1. Ga2ZrCl6 (space group P21/c): r2SCAN+rVV10 energy above the convex hull 44 meV per atom, E_coh per atom 3.79 eV atom⁻¹, calculated density 3.08 g/cm³
2. Ta5W4Rh (space group P4/mmm): r²SCAN average Bader volume per Ta atom 14.5 Å³, average Bader volume per W atom 18.8 Å³, average Bader volume per Rh atom 18.8 Å³
3. Rb₃PaS₈ (space group I4̄2m): r2SCAN + spin-orbit coupling r²SCAN bandgap including SOC 1.59 eV
4. rock-salt ErSb (space group Fm-3m): r2SCAN+rVV10 R at λ = 450 nm 38 %, R at λ = 550 nm 39 %, R at λ = 633 nm 39 %, R at λ = 650 nm 40 %